DFT results

According to DFT (r2SCAN), monoclinic SnAs2O7 (P21/c, no. 14) has a Bader partial charge averaged over Sn sites of 2.72 e, a Bader partial charge averaged over As sites of 2.89 e and a Bader partial charge averaged over O sites of -1.22 e.

At the DFT (r2SCAN) level, cubic SrInSn4 (F-43m, no. 216) shows a Bader partial charge averaged over Sr sites of 1.38 e, a Bader partial charge averaged over In sites of 0.07 e and a Bader partial charge averaged over Sn sites of -0.36 e.

At the r²SCAN+U level, monoclinic CaCo(PO4)2 (C2/m, no. 12) shows a bulk elastic modulus of 63 GPa.

According to r²SCAN+U+rVV10, trigonal Cs2NaCrI6 (P-3m1, no. 164) has an n-type DOS effective mass of 4.7 m_e, an electron effective density of states (Nc) at 300 K of 2.6e+20 cm^-3, a ΔE to next CB (same spin) of 0.14 eV, a hole effective mass of 1.1 m_e, an effective hole mass for density of states calculations of 1.2 m_e and an effective density of states in the valence band at 300 K of 3.1e+19 cm^-3.

At the r²SCAN+U level, monoclinic Bi2FeGaO6 (Cm, no. 8) shows an electron effective mass along [010] of 0.40 m_e, an effective electron mass along c* of 0.42 m_e and an electron effective mass along the a axis of 0.46 m_e.

According to DFT (r2SCAN), orthorhombic Ca8MgGa2 (Immm, no. 71) has a density of electronic states at εF of 0.49 per eV per atom.

According to DFT (r2SCAN), rhombohedral BaPtAgIn (R3m, no. 160) has a reflectivity for light of wavelength 450 nm of 40 %, a reflectivity for light of wavelength 550 nm of 51 %, a reflectivity for light of wavelength 633 nm of 57 % and a reflectivity for light of wavelength 650 nm of 59 %.

At the DFT (r2SCAN) level, tetragonal Pt2NiAl (I4/mmm, no. 139) shows a plasma frequency of 5.50 eV, a vF,rms of 5.23 ×10⁵ m/s, a λ × ρ0 of 10.6 ×10⁻¹⁶ Ω m², a lowest plasma frequency ωp of 4.98 eV, an ωp,max of 6.42 eV and a figure of merit ρλ along the optimal transport axis of 9.12 ×10⁻¹⁶ Ω m².